Simulation summary

At the r²SCAN level, ZrTi₄Ni₂ (Cmmm, orthorhombic) shows an interband ε2 (0.5 eV) of 56, an interband ε2 (0.75 eV) of 50, an interband ε2 (1 eV) of 33, an interband ε2 (1.25 eV) of 37, an interband ε2 (1.5 eV) of 33 and an interband ε2 (2 eV) of 26.